First-principles data

Formula & Space group & Case & Functional & Remark & Computed band gap [eV] \\
\hline
Ca6O5F(010) surface & C2/m, no. 12 & thickness t = 10.1 Å & HISS & - & 0.0 \\
Ba2AuP & R3m & (11-20) surface, 4.6 Å film & DFT-HSE06 & - & 1.7 \\
MnCoS3(010) surface & P21/m, no. 11 & thickness t = 6.5 Å & DFT-PBEsol & doubtful & 0.0 \\
CoAsP & P21/c, no. 14 & - & DFT-r2SCAN & - & 0.5 \\
GaAl2As3 & Pmn21 & (010) surface, 12.1 Å film & DFT-HSE06 & - & 1.6 \\
SnNiBa(001) surface & P213, no. 198 & thickness t = 13.7 Å & DFT-PBEsol & - & 0.0 \\
Sn2SrTe3(11-20) surface & P-3m1, no. 164 & thickness t = 11.3 Å & HISS & - & 0.9 \\
CoCsF3 & P63/mmc, no. 194 & - & DFT-PBEsol & - & 0.0 \\
Al2AuSc3(110) surface & P4/mmm, no. 123 & thickness t = 12.0 Å & DFT-HSE06 & - & 0.0 \\
Hg3Eu & - & (0001)-oriented film, thickness ≈ 8 Å, Cd substituted for the outermost Eu & DFT-r2SCAN & - & 0.0 \\
VTi2Ge2(101) surface & P4/mbm, no. 127 & thickness t = 7.7 Å & DFT-HSE06 & - & 0.0 \\
CrAl3 & P63/mmc & (0001) surface, 6.8 Å film & DFT-HSE06 & - & 0.0 \\
TlFe2Se2(100) surface & I4/mmm, no. 139 & thickness t = 5.4 Å & DFT-HSE06 & - & 0.0 \\
Zr2Co2Al & Immm & (010) surface, 7.8 Å film & HISS & - & 0.0 \\
IrLa2 & P-3m1, no. 164 & - & vdW-DF & - & 0.0 \\
Al5Pd2Zr & - & (100)-oriented film, thickness ≈ 10 Å, indices referred to the ordered cell, Ga substituted for the outermost Al & HISS & - & 0.0 \\